{"formula": "tetragonal Mo2CrSi", "sg": "P4_2/mmc, #131", "xc": "DFT-r2SCAN", "electric field gradient Vzz at Mo [×10²¹ V/m²]": -5.83, "(Vxx − Vyy)/Vzz at the Mo site": 0.85, "magnitude of the Mo quadrupole coupling constant [MHz]": 3.10, "highest Mo NQR frequency [MHz]": 0.840, "electric field gradient Vzz at Cr [×10²¹ V/m²]": 1.82, "(Vxx − Vyy)/Vzz at the Cr site": 0.00}
{"formula": "monoclinic GeSeBr", "sg": "C2/m, #12", "xc": "r²SCAN+rVV10", "electric field gradient Vzz at Ge [×10²¹ V/m²]": -5.58, "(Vxx − Vyy)/Vzz at the Ge site": 0.49, "magnitude of the Ge quadrupole coupling constant [MHz]": 26.4, "highest Ge NQR frequency [MHz]": 4.32, "electric field gradient Vzz at Se [×10²¹ V/m²]": -43.1, "(Vxx − Vyy)/Vzz at the Se site": 0.37}
{"formula": "monoclinic Y5CuSe4", "sg": "C2/m, #12", "xc": "DFT-r2SCAN", "electric field gradient Vzz at Cu [×10²¹ V/m²]": 2.78, "(Vxx − Vyy)/Vzz at the Cu site": 0.72, "magnitude of the Cu quadrupole coupling constant [MHz]": 14.8, "highest Cu NQR frequency [MHz]": 8.02}
{"formula": "hexagonal Ta4AlC3", "sg": "P6_3/mmc, #194", "xc": "DFT-r2SCAN", "electric field gradient Vzz at Al [×10²¹ V/m²]": -4.29, "(Vxx − Vyy)/Vzz at the Al site": 0.00, "magnitude of the Al quadrupole coupling constant [MHz]": 15.2, "highest Al NQR frequency [MHz]": 4.56}
{"formula": "tetragonal TiTaRh2", "sg": "P4/mmm, #123", "xc": "DFT-r2SCAN", "electric field gradient Vzz at Ti [×10²¹ V/m²]": 1.40, "(Vxx − Vyy)/Vzz at the Ti site": 0.00, "magnitude of the Ti quadrupole coupling constant [MHz]": 8.38, "highest Ti NQR frequency [MHz]": 1.80, "electric field gradient Vzz at Ta [×10²¹ V/m²]": -4.44, "(Vxx − Vyy)/Vzz at the Ta site": 0.00}
{"formula": "orthorhombic CuAl", "sg": "Pmma, #51", "xc": "DFT-r2SCAN", "electric field gradient Vzz at Cu [×10²¹ V/m²]": -0.53, "(Vxx − Vyy)/Vzz at the Cu site": 0.57, "magnitude of the Cu quadrupole coupling constant [MHz]": 2.83, "highest Cu NQR frequency [MHz]": 1.49, "electric field gradient Vzz at Al [×10²¹ V/m²]": -0.42, "(Vxx − Vyy)/Vzz at the Al site": 0.71}
{"formula": "hexagonal Cr5Si3B", "sg": "P6_3/mcm, #193", "xc": "DFT-r2SCAN", "electric field gradient Vzz at Si [×10²¹ V/m²]": -3.38, "(Vxx − Vyy)/Vzz at the Si site": 0.88, "electric field gradient Vzz at B [×10²¹ V/m²]": 0.56, "(Vxx − Vyy)/Vzz at the B site": 0.00, "magnitude of the B quadrupole coupling constant [MHz]": 0.546, "highest B NQR frequency [MHz]": 0.273}
{"formula": "tetragonal ScCrRh4Ga2", "sg": "P4/mmm, #123", "xc": "DFT-r2SCAN", "electric field gradient Vzz at Sc [×10²¹ V/m²]": -0.04, "(Vxx − Vyy)/Vzz at the Sc site": 0.16, "magnitude of the Sc quadrupole coupling constant [MHz]": 0.222, "highest Sc NQR frequency [MHz]": 0.047, "electric field gradient Vzz at Cr [×10²¹ V/m²]": 1.04, "(Vxx − Vyy)/Vzz at the Cr site": 0.34}
{"formula": "monoclinic CsY(CO3)2", "sg": "C2/c, #15", "xc": "DFT-r2SCAN", "electric field gradient Vzz at Cs [×10²¹ V/m²]": -3.98, "(Vxx − Vyy)/Vzz at the Cs site": 0.42, "magnitude of the Cs quadrupole coupling constant [MHz]": 0.330, "highest Cs NQR frequency [MHz]": 0.069, "electric field gradient Vzz at Y [×10²¹ V/m²]": -7.57, "(Vxx − Vyy)/Vzz at the Y site": 0.44}
{"formula": "monoclinic KHfO(AsO4)", "sg": "C2/c, #15", "xc": "DFT-r2SCAN", "electric field gradient Vzz at K [×10²¹ V/m²]": -3.11, "(Vxx − Vyy)/Vzz at the K site": 0.93, "magnitude of the K quadrupole coupling constant [MHz]": 4.53, "highest K NQR frequency [MHz]": 2.57, "electric field gradient Vzz at Hf [×10²¹ V/m²]": -57.4, "(Vxx − Vyy)/Vzz at the Hf site": 0.45}
{"formula": "Pd8Bi2Se", "sg": "C2/m", "xc": "DFT-r2SCAN", "electric field gradient Vzz at Bi [×10²¹ V/m²]": -14.8, "(Vxx − Vyy)/Vzz at the Bi site": 0.36, "magnitude of the Bi quadrupole coupling constant [MHz]": 151, "highest Bi NQR frequency [MHz]": 24.8, "electric field gradient Vzz at Se [×10²¹ V/m²]": -4.41, "(Vxx − Vyy)/Vzz at the Se site": 0.54}
{"formula": "monoclinic LaSmNBr3", "sg": "C2/m, #12", "xc": "r²SCAN+rVV10", "electric field gradient Vzz at La [×10²¹ V/m²]": -10.3, "(Vxx − Vyy)/Vzz at the La site": 0.91, "magnitude of the La quadrupole coupling constant [MHz]": 51.4, "highest La NQR frequency [MHz]": 10.0, "electric field gradient Vzz at N [×10²¹ V/m²]": 1.50, "(Vxx − Vyy)/Vzz at the N site": 0.08}
{"formula": "rhombohedral SrIrO3", "sg": "R-3c, #167", "xc": "DFT-r2SCAN", "electric field gradient Vzz at Sr [×10²¹ V/m²]": 5.32, "(Vxx − Vyy)/Vzz at the Sr site": 0.04, "magnitude of the Sr quadrupole coupling constant [MHz]": 39.2, "highest Sr NQR frequency [MHz]": 6.54, "electric field gradient Vzz at O [×10²¹ V/m²]": 13.3, "(Vxx − Vyy)/Vzz at the O site": 0.08}
{"formula": "Pd3Pt3Al2", "sg": "Pmmm", "xc": "DFT-r2SCAN", "electric field gradient Vzz at Al [×10²¹ V/m²]": 0.16, "(Vxx − Vyy)/Vzz at the Al site": 0.86, "magnitude of the Al quadrupole coupling constant [MHz]": 0.584, "highest Al NQR frequency [MHz]": 0.158}
{"formula": "orthorhombic YCuSnS3", "sg": "Cmcm, #63", "xc": "DFT-r2SCAN", "electric field gradient Vzz at Y [×10²¹ V/m²]": -0.80, "(Vxx − Vyy)/Vzz at the Y site": 0.67, "electric field gradient Vzz at Cu [×10²¹ V/m²]": 1.32, "(Vxx − Vyy)/Vzz at the Cu site": 0.61, "magnitude of the Cu quadrupole coupling constant [MHz]": 7.02, "highest Cu NQR frequency [MHz]": 3.72}
{"formula": "tetragonal Sr2PdPt3Zn4", "sg": "P-4m2, #115", "xc": "DFT-r2SCAN", "electric field gradient Vzz at Sr [×10²¹ V/m²]": -0.98, "(Vxx − Vyy)/Vzz at the Sr site": 0.44, "magnitude of the Sr quadrupole coupling constant [MHz]": 7.24, "highest Sr NQR frequency [MHz]": 1.19, "electric field gradient Vzz at Pd [×10²¹ V/m²]": 9.46, "(Vxx − Vyy)/Vzz at the Pd site": 0.00}